First-principles data

formula  theory  shortest bond from adsorbate O to surface Rh [Å]  shortest bond from adsorbate C to surface Rh [Å]  O-C bond length within the adsorbate [Å]  longest C-C bond length within the adsorbate [Å]
Rh(211) with adsorbed cyclo-C(O)CCHCH₂CCHCHCH₂  rev-vdW-DF2  2.09  1.97  1.34  1.54